DFT results

According to LDA, AlGaN2 (R-3m) (remark: doubtful: it includes the strain energy of another functional's geometry) has a total-energy difference E − E(ordered P-3m1) of 7.271 meV/atom.